Relaxed structures from a DFT study of these cases:
- an O vacancy with added H near the interface of amorphous La2O3 on amorphous HfO2
- an O vacancy near the interface of amorphous La2O3 on amorphous HfO2

They can include metastable forms and reference structures, such as a clean host or a free molecule. Learned potentials proposed many of the starting structures, and made any amorphous part.

A periodic cell (HHf40La36O134, charge -1), relaxed in r2SCAN:
211
Lattice="11 0 0 0 11 0 0 0 24.8596" pbc="T T T"
La 1.97 9.179 0.097
La 1.183 4.706 0.247
O 4.406 6.182 0.31
Hf 9.646 7.138 0.341
O 8.218 2.136 0.443
O 0.571 7.374 0.853
La 7.572 10.559 0.895
O 0.723 10.831 0.901
La 4.352 1.943 1.1
O 0.278 3.061 1.512
La 7.587 4.365 1.466
O 8.864 8.544 1.456
O 5.898 8.57 1.588
O 9.471 5.689 1.762
O 2.888 8.549 2.075
O 5.984 0.594 2.284
O 3.736 3.797 2.393
La 4.029 6.008 2.837
La 0.756 0.81 2.976
O 6.368 5.72 3.064
O 3.236 0.829 3.158
La 4.558 9.785 3.238
La 0.777 7.98 3.309
O 9.503 0.16 3.442
La 7.701 7.706 3.404
O 8.163 3.486 3.558
La 10.605 4.298 3.67
O 1.579 5.899 3.784
La 7.572 1.244 3.995
O 0.979 2.607 4.543
La 3.465 2.776 4.54
O 9.731 7.851 4.476
O 6.616 9.412 4.522
O 1.099 10.024 4.486
O 3.879 8.209 5.008
O 4.277 4.948 5.054
O 5.774 2.26 5.27
La 6.604 4.517 5.284
La 9.871 10.079 5.689
O 7.331 6.659 5.826
O 10.017 4.381 5.876
O 8.48 0.925 6.198
La 2.653 10.468 6.236
La 2.61 6.411 6.31
O 0.681 7.683 6.515
La 5.693 8.236 6.548
La 9.611 6.572 6.625
O 2.828 1.928 6.751
La 0.484 2.641 6.901
O 5.073 10.468 7.122
O 0.566 10.884 7.198
La 6.566 1.237 7.411
O 1.676 4.566 7.639
O 9.102 8.833 7.665
O 6.47 3.557 7.925
O 4.343 5.862 7.878
O 3.069 8.716 7.851
La 3.918 3.518 8.242
La 0.653 8.849 8.54
O 9.617 6.02 8.948
O 5.92 8.133 9.104
O 0.481 2.417 9.322
La 4.373 9.993 9.383
O 7.409 0.242 9.534
O 4.497 1.401 9.529
La 7.695 4.83 9.55
La 8.057 8.934 9.709
La 0.586 4.965 9.907
La 3.99 6.642 9.964
O 1.711 7.106 10.006
O 2.094 10.349 10.003
La 9.715 0.994 10.164
O 2.902 4.074 10.345
O 10.246 9.618 10.403
O 9.02 3.317 10.535
La 2.148 1.474 10.674
O 5.871 4.117 11.116
La 6.172 1.794 11.289
O 3.938 8.603 11.554
O 7.856 5.941 11.736
La 1.314 8.871 11.763
O 8.387 1.158 12.14
O 0.116 1.355 12.165
O 3.885 1.643 12.34
O 4.425 5.91 12.341
O 10.805 7.09 12.326
O 7.625 9.534 12.32
O 0.951 4.646 12.393
La 3.173 3.924 12.746
Hf 6.372 5.156 12.818
La 9.617 3.234 12.872
La 8.69 7.674 13.094
O 2.068 10.72 13.195
O 7.206 3.311 13.321
Hf 4.248 7.722 13.317
O 6.056 0.762 13.602
O 2.241 7.506 13.561
Hf 8.063 10.954 13.629
O 6.247 7.189 13.672
Hf 0.751 6.176 13.794
Hf 3.892 0.373 13.985
O 9.879 9.863 14.038
Hf 0.433 0.577 14.084
O 4.435 9.444 14.418
O 9.629 1.512 14.535
O 5.258 4.394 14.497
O 1.384 2.273 14.581
O 10.618 4.573 14.694
O 2.413 5.061 14.834
O 7.939 5.838 14.838
O 4.233 2.006 15.035
Hf 6.329 2.442 14.95
O 10.341 7.25 15.007
O 7.684 8.942 15.409
O 4.461 7.053 15.462
O 7.529 0.78 15.698
Hf 6.588 7.112 15.736
Hf 1.174 3.716 15.915
O 2.753 10.89 15.896
O 8.126 3.339 16.035
Hf 9.774 8.947 16.038
Hf 4.128 4.964 16.087
O 0.027 10.885 16.068
Hf 9.429 5.408 16.164
Hf 3.936 9.106 16.416
O 5.149 0.007 16.475
Hf 9.368 1.421 16.716
O 2.963 3.465 16.828
O 5.535 2.939 16.871
O 0.438 5.687 16.86
Hf 6.846 10.214 17.024
Hf 3.837 1.535 17.128
O 10.732 2.971 17.093
O 8.718 7.179 17.057
O 2.201 8.392 17.147
O 5.945 5.556 17.201
O 5.765 8.427 17.201
O 8.827 10.39 17.395
O 3.361 6.082 17.649
Hf 1.422 10.404 17.57
Hf 7.16 3.66 17.83
O 10.857 8.915 17.752
O 1.966 1.391 17.984
O 8.804 4.881 18.09
O 8.111 1.899 18.301
Hf 1.428 6.641 18.29
O 3.494 10.255 18.26
O 10.467 0.867 18.548
O 1.431 4.516 18.986
Hf 4.85 6.221 18.982
O 6.257 10.305 18.973
O 4.586 1.653 19.137
Hf 0.678 2.602 19.09
Hf 8.898 6.569 19.17
O 8.461 8.551 19.246
Hf 9.883 10.043 19.294
O 6.854 6.506 19.639
O 10.854 6.941 19.64
O 0.992 10.256 19.611
O 6.799 3.391 19.756
O 4.369 4.571 19.876
Hf 4.457 10.767 19.932
O 2.651 6.659 20.128
O 4.762 7.922 20.084
Hf 6.661 8.604 20.158
O 10.109 2.984 20.335
Hf 8.317 2.014 20.481
O 1.816 2.574 20.774
Hf 5.147 2.827 20.791
Hf 2.374 4.678 20.844
O 8.646 10.927 20.766
O 10.335 9.096 21.235
O 3.179 9.64 21.212
O 9.062 5.921 21.303
H 8.23 3.752 21.375
O 5.786 9.995 21.392
O 0.564 5.141 21.49
Hf 1.228 9.914 21.512
O 4.104 1.05 21.647
O 6.652 1.738 21.691
O 7.544 7.969 21.822
Hf 3.585 7.619 21.862
Hf 10.812 6.99 21.95
O 3.682 3.521 22.07
Hf 9.965 4 22.234
O 6.074 4.247 22.35
Hf 7.346 5.911 22.509
O 1.528 8.107 22.47
Hf 8.608 9.588 22.497
O 9.107 2.089 22.617
O 2.93 5.84 22.64
O 1.066 0.424 22.7
O 5.357 6.679 22.686
Hf 2.435 2.011 22.818
Hf 4.982 10.708 23.119
O 0.637 3.1 23.331
O 9.696 8.082 23.361
Hf 7.242 2.596 23.529
O 8.369 4.42 23.599
Hf 4.483 4.769 23.644
O 10.587 5.741 23.662
O 4.101 8.817 23.655
O 6.666 9.456 23.838
O 9.105 10.66 24
O 3.345 0.57 24.124
O 6.027 0.995 24.205
O 3.051 3.377 24.402
O 7.409 6.658 24.445
La 10.442 1.444 24.585
Hf 5.679 7.759 24.648
O 5.816 3.64 24.821

A periodic cell (HHf40La36O134, charge -1), relaxed in r2SCAN:
211
Lattice="11 0 0 0 11 0 0 0 24.8596" pbc="T T T"
La 1.964 9.186 0.085
La 1.233 4.731 0.313
O 4.452 6.177 0.314
Hf 9.667 7.14 0.35
O 8.295 2.193 0.365
O 0.595 7.365 0.875
La 7.629 10.578 0.926
O 0.695 10.845 0.89
La 4.369 1.972 1.113
O 0.318 3.057 1.51
La 7.59 4.366 1.476
O 8.887 8.551 1.468
O 5.915 8.574 1.605
O 9.485 5.674 1.76
O 2.885 8.58 2.06
O 6.003 0.611 2.271
O 3.724 3.82 2.387
La 4.046 6.034 2.865
La 0.741 0.801 2.989
O 6.376 5.723 3.067
O 3.233 0.85 3.17
La 4.557 9.798 3.229
La 0.779 7.965 3.322
O 9.468 0.166 3.423
La 7.7 7.711 3.426
O 8.139 3.465 3.553
La 10.583 4.288 3.693
O 1.566 5.872 3.768
La 7.531 1.23 4.047
O 9.733 7.835 4.493
O 6.614 9.437 4.519
O 1.08 10.015 4.488
O 0.938 2.589 4.564
La 3.423 2.807 4.551
O 3.886 8.178 4.965
O 4.27 4.957 5.056
O 5.731 2.263 5.294
La 6.59 4.514 5.318
La 9.852 10.072 5.689
O 7.309 6.678 5.828
O 9.966 4.372 5.882
O 8.459 0.912 6.229
La 2.653 10.527 6.228
La 2.592 6.416 6.349
La 5.66 8.252 6.546
O 0.649 7.637 6.563
La 9.579 6.554 6.675
O 2.785 1.939 6.77
La 0.421 2.646 6.947
O 5.086 10.488 7.127
O 0.548 10.906 7.181
La 6.551 1.252 7.47
O 1.639 4.554 7.644
O 9.125 8.82 7.663
O 3.042 8.796 7.805
O 6.446 3.598 7.885
O 4.312 5.87 7.885
La 3.886 3.508 8.255
La 0.642 8.905 8.531
O 9.534 5.916 9.006
O 5.877 8.117 9.1
O 0.298 2.462 9.384
La 4.346 10.039 9.408
O 4.537 1.426 9.498
O 7.351 0.168 9.591
La 7.609 4.751 9.607
La 8.016 8.894 9.699
O 1.752 7.101 9.944
La 0.619 5.022 9.954
La 4.046 6.643 9.996
O 2.066 10.391 10.006
La 9.617 0.915 10.277
O 2.856 4.049 10.326
O 10.222 9.541 10.435
O 8.516 2.98 10.608
La 2.014 1.504 10.722
O 5.786 4.142 11.182
La 6.186 1.801 11.335
O 3.915 8.593 11.552
La 1.357 8.771 11.74
O 8.039 5.595 11.943
O 10.971 1.422 12.194
O 7.479 9.283 12.181
O 3.795 1.654 12.285
O 10.865 6.979 12.283
O 8.358 1 12.42
O 0.955 4.554 12.412
O 4.437 5.951 12.352
La 3.225 3.927 12.735
La 9.416 3.213 12.943
Hf 6.333 5.135 12.926
La 8.743 7.527 13.055
O 1.925 10.62 13.135
O 7.076 3.21 13.391
Hf 4.28 7.755 13.36
O 5.88 0.692 13.592
O 2.286 7.398 13.568
Hf 7.704 10.618 13.63
O 6.273 7.162 13.667
Hf 0.789 6.091 13.811
Hf 0.277 0.45 14.013
Hf 3.644 0.48 13.986
O 9.74 9.965 13.971
O 1.772 1.93 14.37
O 4.348 9.552 14.36
O 5.191 4.444 14.528
O 10.596 4.558 14.713
O 2.319 4.853 14.861
O 7.939 5.83 14.873
O 10.36 7.266 14.928
O 10.248 1.923 14.995
Hf 6.263 2.299 15.015
O 4.222 2.062 15.064
O 7.699 8.99 15.284
O 7.698 0.798 15.473
O 4.528 7.228 15.506
Hf 1.034 3.29 15.618
Hf 6.624 7.165 15.782
O 0.307 10.459 15.887
Hf 9.807 8.973 15.994
O 2.847 10.906 15.967
O 8.006 3.289 16.091
Hf 4.038 4.727 16.169
Hf 9.48 5.52 16.193
O 5.263 0.145 16.446
Hf 4.103 9.169 16.391
O 2.731 3.298 16.82
Hf 9.184 1.698 16.903
O 5.346 3.075 16.921
O 0.335 5.901 16.944
O 8.709 7.295 17.011
Hf 3.757 1.5 17.194
O 10.791 3.081 17.217
O 5.941 5.578 17.224
O 2.401 8.374 17.242
O 5.903 8.571 17.232
Hf 6.94 10.499 17.189
O 9.008 10.475 17.3
Hf 1.515 10.245 17.531
O 3.343 5.971 17.621
O 10.906 8.857 17.798
Hf 7.085 3.67 17.873
O 1.79 1.298 18.009
O 7.358 1.406 17.99
O 8.678 5.028 18.016
H 8.807 2.926 18.344
Hf 1.445 6.674 18.305
O 3.569 10.367 18.264
O 10.018 1.121 18.935
Hf 4.851 6.254 18.936
O 1.465 4.579 19.044
Hf 0.665 2.712 19.099
O 6.235 10.324 19.092
O 4.561 1.711 19.191
Hf 8.908 6.61 19.168
O 8.457 8.591 19.208
Hf 9.873 10.053 19.269
O 0.904 10.389 19.57
O 6.875 6.54 19.66
O 10.868 6.971 19.72
O 4.502 4.577 19.85
O 7.058 3.375 19.852
Hf 4.477 10.805 19.982
O 2.749 6.667 20.12
O 4.785 7.949 20.062
Hf 6.673 8.619 20.176
Hf 8.49 1.914 20.324
O 10.068 3.281 20.345
O 1.801 2.63 20.823
Hf 5.266 2.834 20.8
Hf 2.462 4.71 20.843
O 8.578 10.836 20.784
O 3.144 9.653 21.143
O 10.346 9.125 21.235
O 9.081 5.855 21.296
O 5.728 9.92 21.469
Hf 1.218 9.965 21.466
O 6.716 1.682 21.648
O 0.685 5.234 21.553
O 4.139 1.064 21.707
Hf 3.631 7.666 21.84
O 7.618 7.969 21.818
Hf 10.831 7.046 21.936
O 3.768 3.527 22.048
Hf 10.131 4.068 22.28
O 6.156 4.255 22.306
O 9.082 2.231 22.377
O 1.549 8.14 22.433
Hf 7.386 5.958 22.508
Hf 8.614 9.604 22.516
O 3.017 5.874 22.625
O 1.099 0.457 22.689
O 5.412 6.712 22.693
Hf 2.5 2.034 22.811
Hf 5.012 10.723 23.17
O 0.665 3.144 23.361
O 9.754 8.142 23.399
Hf 7.267 2.583 23.483
O 8.412 4.406 23.452
Hf 4.538 4.795 23.621
O 10.606 5.767 23.686
O 4.117 8.835 23.681
O 6.714 9.454 23.871
O 9.076 10.785 23.957
O 3.362 0.591 24.16
O 6.069 1.011 24.228
O 3.089 3.412 24.38
O 7.454 6.653 24.461
La 10.494 1.466 24.575
Hf 5.707 7.767 24.663
O 5.866 3.645 24.778

A periodic cell (HHf40La36O134, charge +1), relaxed in r2SCAN:
211
Lattice="11 0 0 0 11 0 0 0 24.8596" pbc="T T T"
La 2.027 9.171 0.111
La 1.288 4.706 0.327
O 4.469 6.184 0.296
O 8.337 2.197 0.357
Hf 9.714 7.131 0.392
O 0.64 7.364 0.891
O 0.755 10.841 0.87
La 7.676 10.579 0.951
La 4.397 1.971 1.103
O 0.353 3.044 1.494
La 7.614 4.371 1.488
O 8.93 8.548 1.49
O 5.953 8.595 1.608
O 9.519 5.664 1.783
O 2.936 8.553 2.079
O 6.037 0.628 2.258
O 3.7 3.83 2.352
La 4.053 6.035 2.854
La 0.756 0.802 2.972
O 3.259 0.856 3.128
O 6.384 5.725 3.061
La 4.585 9.812 3.238
La 0.802 7.978 3.343
O 9.475 0.162 3.395
La 7.713 7.717 3.436
O 8.155 3.473 3.556
La 10.607 4.298 3.688
O 1.587 5.888 3.805
La 7.557 1.242 4.044
O 0.955 2.588 4.548
La 3.435 2.8 4.527
O 9.746 7.85 4.498
O 6.626 9.442 4.53
O 1.099 10.036 4.492
O 4.278 4.949 5.044
O 3.881 8.214 4.993
O 5.742 2.257 5.291
La 6.6 4.517 5.301
La 9.871 10.082 5.685
O 7.321 6.676 5.826
O 9.986 4.381 5.873
O 8.492 0.934 6.233
La 2.671 10.514 6.238
La 2.59 6.417 6.315
O 0.665 7.664 6.546
La 5.667 8.245 6.551
La 9.59 6.564 6.654
O 2.791 1.952 6.766
La 0.416 2.642 6.91
O 5.094 10.484 7.143
O 0.566 10.911 7.194
La 6.566 1.244 7.447
O 1.628 4.571 7.644
O 9.132 8.833 7.663
O 3.065 8.776 7.843
O 6.436 3.588 7.883
O 4.324 5.875 7.866
La 3.904 3.529 8.205
La 0.655 8.907 8.521
O 9.502 5.933 8.995
O 5.893 8.101 9.118
O 0.26 2.481 9.352
La 4.373 10.029 9.415
O 4.504 1.443 9.508
O 7.333 0.166 9.612
La 7.578 4.765 9.569
La 8.035 8.874 9.682
La 0.592 5.02 9.879
La 4.013 6.659 9.961
O 1.716 7.095 9.951
O 2.076 10.382 10.008
La 9.616 0.915 10.24
O 2.826 4.052 10.312
O 10.22 9.562 10.442
La 2.053 1.531 10.569
O 8.476 2.972 10.599
O 5.756 4.133 11.161
La 6.179 1.803 11.299
O 3.893 8.604 11.546
La 1.326 8.781 11.719
O 8.009 5.605 11.928
O 0.016 1.413 12.148
O 7.492 9.296 12.216
O 3.735 1.624 12.284
O 4.399 5.943 12.339
O 10.804 7.008 12.306
O 0.855 4.545 12.437
O 8.42 1.003 12.455
La 3.164 3.933 12.672
La 9.424 3.282 12.851
Hf 6.299 5.123 12.891
La 8.704 7.516 13.07
Hf 4.242 7.753 13.335
O 1.84 10.524 13.256
O 7.08 3.218 13.362
O 2.253 7.381 13.546
O 5.901 0.707 13.598
Hf 7.7 10.644 13.622
O 6.23 7.159 13.658
Hf 0.743 6.115 13.805
Hf 0.208 0.487 13.945
Hf 3.575 0.47 13.966
O 9.727 9.939 14.096
O 1.753 1.882 14.361
O 4.307 9.553 14.368
O 5.155 4.386 14.491
O 10.186 2.036 14.843
O 10.627 4.624 14.846
O 7.861 5.78 14.824
O 2.273 4.842 14.868
Hf 6.25 2.319 14.97
O 10.358 7.274 15
O 4.211 2.002 15.075
O 7.589 9.014 15.351
O 4.438 7.197 15.47
O 7.681 0.784 15.567
Hf 1.022 3.246 15.581
Hf 6.533 7.093 15.763
Hf 9.712 8.925 16.036
O 2.764 10.879 15.981
O 8.046 3.336 16.091
Hf 3.992 4.694 16.119
O 10.989 10.915 16.133
Hf 9.28 5.34 16.193
Hf 3.989 9.133 16.374
O 5.239 0.114 16.502
Hf 9.357 1.46 16.764
O 2.704 3.263 16.796
O 5.344 3.034 16.885
O 8.505 7.213 16.952
Hf 6.875 10.255 17.055
Hf 3.763 1.477 17.198
O 10.758 2.993 17.189
O 5.85 5.556 17.16
O 2.286 8.379 17.213
O 5.785 8.463 17.24
O 8.848 10.406 17.449
O 3.257 5.962 17.545
O 10.774 6.082 17.485
Hf 1.448 10.315 17.545
O 10.839 8.897 17.737
Hf 7.034 3.633 17.859
O 1.849 1.299 18.099
O 8.612 4.869 18.09
O 7.847 1.793 18.204
O 3.557 10.328 18.275
Hf 1.446 6.684 18.36
Hf 4.747 6.269 18.854
O 10.14 1.066 18.966
O 1.46 4.599 19.007
Hf 9.269 6.563 18.999
O 6.332 10.29 19.01
O 4.676 1.701 19.149
Hf 0.665 2.701 19.101
O 8.567 8.431 19.269
Hf 9.89 10.015 19.346
O 6.944 6.354 19.613
O 0.942 10.268 19.568
O 4.529 4.575 19.766
O 0.061 7.134 19.849
O 7.087 3.504 19.882
H 7.032 5.424 19.915
Hf 4.551 10.798 19.943
O 2.824 6.676 20.028
O 4.922 7.869 20.093
Hf 6.766 8.61 20.178
Hf 8.495 1.883 20.335
O 10.032 3.282 20.283
O 1.816 2.666 20.802
Hf 5.311 2.856 20.791
Hf 2.489 4.713 20.819
O 8.539 10.787 20.768
O 3.233 9.634 21.115
O 9.152 5.872 21.253
O 10.38 9.191 21.331
O 5.821 9.937 21.419
O 0.728 5.242 21.536
Hf 1.297 9.942 21.477
O 6.769 1.7 21.607
O 4.193 1.064 21.655
O 7.631 7.947 21.822
Hf 3.723 7.671 21.861
O 3.813 3.538 22.009
Hf 10.871 7.062 22.003
Hf 10.181 4.064 22.253
O 6.212 4.281 22.296
O 9.143 2.219 22.381
O 3.086 5.877 22.549
O 1.618 8.138 22.457
O 1.166 0.469 22.65
Hf 7.471 5.972 22.563
Hf 8.62 9.597 22.559
O 5.481 6.705 22.722
Hf 2.548 2.04 22.791
Hf 5.064 10.728 23.137
O 0.718 3.143 23.339
O 8.487 4.403 23.442
O 9.722 8.1 23.422
Hf 7.326 2.583 23.49
Hf 4.592 4.799 23.611
O 10.666 5.758 23.693
O 4.176 8.832 23.653
O 6.757 9.45 23.864
O 9.119 10.778 23.976
O 3.425 0.595 24.12
O 6.123 1.011 24.187
O 3.142 3.411 24.346
O 7.49 6.634 24.513
La 10.545 1.465 24.557
Hf 5.75 7.766 24.682
O 5.915 3.65 24.759

A periodic cell (HHf40La36O134, net moment 1 μB), relaxed in r2SCAN:
211
Lattice="11 0 0 0 11 0 0 0 24.8596" pbc="T T T"
La 1.888 9.088 0.031
Hf 9.564 7.105 0.325
O 4.54 6.107 0.36
O 8.317 2.279 0.528
La 1.047 4.774 0.464
O 0.516 7.309 0.836
O 0.574 10.718 0.838
La 7.633 10.499 0.993
La 4.432 1.883 1.086
O 0.32 2.898 1.521
La 7.354 4.387 1.478
O 8.839 8.496 1.505
O 9.443 5.505 1.607
O 5.918 8.574 1.638
O 2.843 8.53 2.022
O 6.023 0.508 2.301
O 4.49 3.692 2.463
La 0.768 0.69 2.949
La 4.061 5.987 2.859
O 3.24 0.827 3.045
O 1.544 5.551 2.996
O 6.392 5.811 3.148
La 4.531 9.734 3.212
La 0.83 7.816 3.28
O 9.455 0.123 3.408
La 7.702 7.73 3.483
O 8.053 3.488 3.56
La 10.492 4.111 3.594
La 7.534 1.224 4.037
O 9.8 7.747 4.44
O 1.138 9.912 4.435
O 0.979 2.489 4.504
La 3.485 2.726 4.509
O 6.603 9.43 4.584
O 3.911 8.038 4.898
O 4.156 4.932 5.066
O 5.749 2.246 5.333
La 6.531 4.513 5.28
La 9.892 10.031 5.665
O 10.097 4.332 5.829
O 7.339 6.627 5.864
O 8.511 0.879 6.194
La 2.66 10.433 6.228
La 2.713 6.398 6.506
O 0.722 7.564 6.494
La 9.64 6.495 6.62
La 5.707 8.233 6.552
O 2.85 1.87 6.705
La 0.517 2.599 6.882
O 5.066 10.433 7.139
O 0.599 10.806 7.147
La 6.595 1.189 7.44
O 9.158 8.797 7.637
O 1.715 4.501 7.667
O 3.103 8.624 7.785
O 6.489 3.47 8.011
O 4.414 5.754 7.973
La 3.92 3.422 8.294
La 0.651 8.79 8.533
O 9.638 6.001 8.94
O 5.943 8.105 9.102
O 0.492 2.335 9.3
La 4.378 9.928 9.399
O 7.434 0.202 9.529
O 4.483 1.333 9.559
La 7.694 4.833 9.569
La 8.085 8.907 9.691
La 0.578 4.895 9.928
O 1.736 7.045 9.985
O 2.109 10.281 9.974
La 4.015 6.554 10.057
La 9.698 0.994 10.196
O 2.878 3.984 10.398
O 10.267 9.608 10.38
O 9.111 3.375 10.545
La 2.13 1.413 10.71
O 5.864 4.138 11.124
La 6.126 1.81 11.304
O 3.923 8.552 11.572
O 7.819 5.967 11.739
La 1.32 8.842 11.768
O 8.345 1.196 12.139
O 0.089 1.368 12.205
O 7.649 9.558 12.312
O 3.859 1.643 12.355
O 0.923 4.656 12.431
O 4.385 5.88 12.401
O 10.792 7.105 12.35
La 3.119 3.888 12.845
La 9.596 3.263 12.881
Hf 6.349 5.171 12.852
La 8.665 7.682 13.091
O 2.036 10.743 13.19
O 7.164 3.319 13.338
Hf 4.22 7.703 13.361
O 6.016 0.774 13.602
O 2.209 7.508 13.599
Hf 8.03 10.981 13.631
O 6.219 7.216 13.685
Hf 0.724 6.179 13.829
Hf 3.869 0.383 14.002
Hf 0.416 0.598 14.124
O 9.885 9.904 14.105
O 4.399 9.451 14.42
O 9.577 1.535 14.534
O 5.219 4.41 14.523
O 1.33 2.313 14.612
O 10.572 4.574 14.725
O 7.889 5.84 14.796
O 2.371 5.055 14.905
O 4.165 2.034 15.044
Hf 6.26 2.481 14.96
O 10.297 7.258 15.017
O 7.657 9.014 15.401
O 4.447 7.074 15.502
O 7.479 0.818 15.663
Hf 6.564 7.136 15.767
O 2.695 10.901 15.879
Hf 1.117 3.735 15.977
Hf 9.7 8.947 16.04
O 8.053 3.376 16.055
Hf 9.348 5.429 16.145
O 10.977 0.054 16.183
Hf 4.125 4.924 16.182
Hf 3.946 9.107 16.408
O 5.107 0.053 16.457
Hf 9.274 1.472 16.647
O 5.434 3.019 16.88
O 2.891 3.443 16.887
O 0.358 5.681 16.89
O 8.623 7.201 17.006
Hf 6.824 10.3 17.032
O 2.196 8.39 17.135
Hf 3.743 1.534 17.166
O 10.668 2.927 17.166
O 5.93 5.595 17.228
O 5.775 8.507 17.173
O 8.83 10.482 17.416
Hf 1.428 10.354 17.53
O 3.306 6.075 17.657
O 10.825 8.942 17.72
Hf 7.075 3.701 17.867
O 1.825 1.385 18.05
O 8.725 4.915 18.063
O 7.927 1.86 18.195
O 3.466 10.312 18.228
Hf 1.394 6.647 18.277
O 1.379 4.551 19.026
O 6.271 10.37 18.982
O 4.591 1.618 19.116
Hf 4.75 6.31 19.086
O 10.127 1.058 19.181
Hf 0.552 2.661 19.159
Hf 8.854 6.553 19.192
O 8.45 8.539 19.166
Hf 9.847 10.023 19.325
O 10.816 6.992 19.646
O 0.946 10.264 19.554
O 4.33 4.434 19.719
O 6.798 6.573 19.719
O 6.96 3.396 19.847
O 4.739 8.215 19.888
Hf 4.451 10.699 19.931
O 2.691 6.692 20.059
Hf 6.704 8.685 20.158
Hf 8.421 1.884 20.334
O 9.893 3.369 20.253
Hf 5.168 2.769 20.729
Hf 2.423 4.706 20.823
O 8.434 10.762 20.765
O 1.67 2.656 20.859
O 9.052 5.894 21.241
O 10.315 9.152 21.243
O 3.171 9.667 21.253
H 5.311 5.252 21.354
Hf 1.224 9.937 21.473
O 5.778 9.973 21.46
O 4.106 1.034 21.615
O 0.653 5.285 21.564
O 6.694 1.774 21.685
Hf 3.687 7.624 21.759
O 7.703 8.007 21.779
O 5.848 4.654 21.942
Hf 10.761 7.076 21.943
O 3.703 3.472 22.06
Hf 10.067 4.059 22.215
O 9.213 2.165 22.354
O 1.513 8.097 22.4
Hf 7.36 6.039 22.469
O 3.058 5.862 22.592
Hf 8.559 9.654 22.565
O 1.04 0.445 22.675
O 5.465 6.942 22.718
Hf 2.408 2.065 22.831
O 8.188 4.275 23.14
Hf 4.928 10.711 23.13
O 0.618 3.171 23.391
O 9.805 8.332 23.501
Hf 7.435 2.29 23.576
O 10.368 5.792 23.615
Hf 4.417 4.748 23.703
O 8.681 0.161 23.825
O 4.109 8.89 23.771
O 6.773 9.376 23.879
O 3.301 0.657 24.093
O 6.021 0.883 24.292
O 5.92 3.551 24.426
O 3.03 3.479 24.489
O 7.467 6.613 24.451
La 10.518 1.424 24.574
Hf 5.7 7.795 24.66
